First-principles data

When the tetragonal In4 Pd5 Zr1(101) surface in P4/mmm, No. 123 (t_film = 13.0 Å) is calculated with HSE06, the vacuum work function is 4.35 eV.

We ran GGA-PBEsol on the tetragonal Co1 Cs1 Cu1 S2(100) surface in I-4m2, No. 119 (t_film = 3.8 Å) (remark: doubtful) and found that its net magnetic moment μ is 0.20 μ_B/atom.

We ran r²SCAN on a neutral sulfur-on-selenium antisite (site 2 of 3) in monoclinic Cd5 S1 Se3 Te1 in Cm, No. 8 (supercell size: 30 atoms) and found that its calculated largest gap near EF is 0.363 eV and its calculated HOMO-LUMO energy gap ΔEHL is 0.363 eV.

When a neutral aluminum-site vacancy (next to 9 Al and 3 Cu) in triclinic Al2 Cu1 Ti1 in P1, No. 1 (relative to the pure elements, supercell of 36 atoms) is calculated with rev-vdW-DF2 (remark: doubtful: it includes the strain energy of another functional's geometry), the formation enthalpy is 1.17 eV.

When neutral lithium in an interstitial position in trigonal Cs1 Ge1 I1 O6 in P312, No. 149 (relative to the pure elements, supercell of 27 atoms) is calculated with r²SCAN+rVV10 (remark: doubtful: it includes the strain energy of another functional's geometry), the formation enthalpy is -2.12 eV.

We ran HSE06 on aluminum substituting for gallium in triclinic As3 Ga1 In3 Sb1 in P1, No. 1 (substituted fraction x = 1/4) and found that its calculated HOMO-LUMO energy gap ΔEHL is 0.155 eV.

We ran MACE-MPA-0 (machine-learned potential) on the (110) surface of WRu2Si in P4/mmm (6.0 Å film) and found that its surface energy γ is 2.56 J m-2.

When a neutral calcium-on-rhodium antisite (site 4 of 4) in monoclinic Ca3 In1 Rh8 in Cm, No. 8 (relative to the pure elements, supercell of 36 atoms) is calculated with GGA-PBEsol, the formation enthalpy is 0.88 eV.

We ran LDA on the cubic Mn1 Ni2 Zn1(110) surface in Fm-3m, No. 225 (t_film = 8.0 Å) (remark: doubtful) and found that its spin polarization near EF is -26.84 %.

We ran r²SCAN on the tetragonal Ag2 Sc1 Zn1(110) surface in P4mm, No. 99 (t_film = 9.4 Å) and found that its N(E) within ~0.2 eV of EF is 0.630 states/eV per atom.

When the rhombohedral Ba1 Rh2 Zn1(11-20) surface in R3m, No. 160 (t_film = 6.6 Å) is calculated with r²SCAN, the surface energy γ is 1.19 J m-2.

When a sheet of AgAuCl4 in C2/c (1 layer) is calculated with optB88-vdW, the CBM depth below vacuum is 5.90 eV.

We ran PBEsol+D3(BJ) on a (100)-cut slab of As1 P1 Sr2 Zn1 (thickness ≈ 14 Å, indices referred to the ordered cell) and found that its ionization potential is 3.10 eV.

We ran r²SCAN on cubic F3 Fe1 In1 in Pm-3m, No. 221 and found that its spin polarization near EF is -99.98 % and its largest local spin magnetic moment μ_spin is 3.626 μ_B.

When tetragonal Mn1 Os1 Ta1 V1 in I4/mmm, No. 139 is calculated with MACE-MPA-0 (machine-learned potential), the V/N is 14.1 Å³/atom.

We ran r²SCAN+SOC on germanium substituting for aluminum in monoclinic Al2 Y3 Zn9 in C2/m, No. 12 (substituted fraction x = 1/4) and found that its N(E) within ~0.4 eV of EF is 0.406 states/eV per atom.